According to mBEEF, substitutional Y on the Ta site (site 1 of 2) in 6R-TaSe2 (on 1 of 8 sublattice sites) (remark: doubtful: it includes the strain energy of another functional's geometry) has a substitution energy of -1.8 eV.

According to PET-MAD-S 1.6 (machine-learned potential), Pb substituting for Al in Ga2AlSb3 (space group P31m) (1 in 6) has a substitution energy of 1.0 eV.